Simulation summary

crystal  symmetry  case  theory  remark  result
rhombohedral Bi3AsSe3  R3m  -  GW (G0W0 from PBE)  -  computed lowest direct bandgap 2.183 eV
cubic SrPbZrTiO6  F-43m  (001) plane strained biaxially by +2.4%  DFT-PBE  doubtful  mh* (harmonic average over directions) 1.656 m0
hexagonal SnReS2Se2  P-6m2  -  r2SCAN+rVV10  -  average DOS within approximately ±0.2 eV of the Fermi level 0.436 states/eV per atom
monoclinic ordered In0.375Ga0.5Al0.125N  Pm  -  DFT-PBE  -  crystallographic density Dx 6.037 g/cm3; average nearest-neighbor distance 1.985 Å; lattice parameter a 5.799 Å; b 3.323 Å; lattice constant c 11.05 Å; conventional unit cell angle β 99.90 °